Calculated properties

* B2 TiNi: r²SCAN electronic density of states near the Fermi level (within about 0.2 eV) 1.277 states/eV per atom, Fermi velocity averaged over the Fermi surface 3.561 10⁵ m/s
* NbMoSi (Pnma), at 15 GPa: r²SCAN distance from Mo to its farthest first-shell neighbor 2.965 Å, ΔV/V0 -5.727 %
* RuBi2 (C2/m): SCAN ΔHf 0.18 eV per atom
* Mo6WTa2 (C2/m, #12), +1% uniaxial strain along [001]: HSE06 calculated bandgap energy 0.00 eV
* Al5Ag9Si (R3, #146): BEEF-vdW (remark: doubtful: it includes the strain energy of another functional's geometry) ΔHf 0.09 eV per atom
* WMgBa2O6 (P4/mmm, #123), P4/mmm order with 67% unlike pairs: TM relative energy E_rel (reference: Fm-3m ordering) 96.02 meV per atom
* Sn3Ni4Y2Mg (P-4m2, #115): OFR2 electronic density of states near the Fermi level (within about 0.2 eV) 0.677 states/eV per atom
* Zn4TeSSe2 (Cm): PBEsol ΔHf -0.61 eV per atom